## Ge(111) with a full layer of F, one on each top Ge atom, etch step (*Ge)2GeF2 + Br(g) → (*Ge)GeBrF2 + *Ge• (Br• breaking the Ge-Ge back bond; once the site has reacted with 1 F2), in-plane supercell area: 1.25 nm2
r²SCAN+rVV10 results
remark: an adsorbed atom starts beneath the surface; its electronic state is in doubt
length of the newly formed Ge-Br bond in the product: 2.25 Å